Simulation summary

ordered In0.5Ga0.5P in P3m1, no. 156 (+1.6% biaxial strain in (0001), no Poisson relaxation) was studied in GGA-PBEsol, where its strain energy Es equals 5.884 meV per atom and its mean in-plane normal stress in the tension-positive convention equals 2.607 GPa.
Within PBE+D3(BJ), Pd3Bi2AlI2 in I-4m2 (at 4.5 GPa) is found to have a N(E) within ~0.2 eV of EF of 0.339 states/eV per atom.
L12 Pt3Ag (+1.5% biaxial strain in (110), no Poisson relaxation) was studied in LDA, where its N(E) within ~0.2 eV of EF equals 0.896 states/eV per atom, its strain energy Es equals 11.45 meV per atom and its mean in-plane normal stress in the tension-positive convention equals 7.949 GPa.
LaPt2GeSn in Pmm2, no. 25 (-1.5% [001] uniaxial strain) was studied in GGA-PBEsol, where its N(E) within ~0.2 eV of EF equals 0.579 states/eV per atom.
HgZnSe2 in P3m1 was studied in Stillinger-Weber (force field), where its Hill shear modulus equals 22.50 GPa, its aggregate Young's modulus Y (VRH) equals 59.87 GPa, its elastic stiffness c11 equals 100.4 GPa, its elastic stiffness c12 equals 47.18 GPa, its elastic stiffness c13 equals 38.57 GPa and its elastic stiffness c33 equals 84.49 GPa.
Within GGA-PBEsol, Y3Au3Sb4 in I-43d (-1.2% biaxial strain in the (001) plane) is found to have a directionally averaged hole effective mass (harmonic mean) of 0.918 m_e, a strain energy Es of 3.478 meV per atom and a mean in-plane normal stress in the tension-positive convention of -1.977 GPa.
Nb2WTiO8 in Pm was studied in GGA-PBEsol, where its N(E) within ~0.4 eV of EF equals 0.466 states/eV per atom.
Cd2ZnI6 in P-3m1, no. 164 was studied in PBE+D3(BJ), where its electron band mass equals 0.43 m_e.
Within r2SCAN+rVV10, TeSiO4 in Cmmm, no. 65 is found to have a calculated minimum direct band gap of 0.990 eV.
V6BiSb in P-6m2, no. 187 was studied in GGA-PBE, where its atomic volume equals 16 A^3/atom.
BiSbTe3 in R3m, no. 160 was studied in r2SCAN+D4, where its atomic volume equals 34 A^3/atom.
Within vdW-DF2, LiScF4 in R-3m, no. 166 is found to have an atomic volume of 12 A^3/atom.